First-principles data

* cubic Cr4Al13Ge4 [F-43m]: r2SCAN shear modulus 70.6 GPa, tensile modulus 173 GPa, ν 0.23, mass per unit volume 4.27 g/cm^3, bulk modulus under hydrostatic loading 105 GPa, universal anisotropy index A^U 0.12